According to DFT-HSE06, Ni2HfSb (P6_3/mmc, hexagonal) (structure optimized with r2SCAN) has a ballistic conductance per unit area across the (0001) plane of 0.270 ×10¹⁵ S/m², a ballistic conductance per unit area across the (10-10) plane of 0.571 ×10¹⁵ S/m², a ballistic conductance per unit area across the (11-20) plane of 0.574 ×10¹⁵ S/m² and a ballistic conductance per unit area across the (10-11) plane of 0.530 ×10¹⁵ S/m².

At the ωB97X-D3(BJ) level, gaseous MoHCp(CO)2 shows a magnitude of the dipole moment of 3.51 D.

At the DD-PBE0 level, H_O (one H on an O site) in amorphous In-Ga-Zn oxide with In:Ga:Zn = 4:2:3 (site-averaged) (remark: a learned potential made the glass; not checked against measurements; leaves out sites that trap nothing, so probably too deep for the whole film; some of its traps are shallow in r2SCAN, and may ionise in a larger cell) shows an Ec − ε(+/−) of -0.46 eV and an EC − ε(+1/-1) after any downhill hop in each charge state of -0.58 eV.

According to HSE06 on r2SCAN+rVV10 geometries, zinc blende AlN with Zn on 6.25% of the cation sites and Mo on 2.08% of the cation sites (stress-free, one quasi-random Al44Zn3MoN48 cell) (remark: not checked against measurements) has a relative energy (wurtzite phase = 0) of 33.3 meV per formula unit.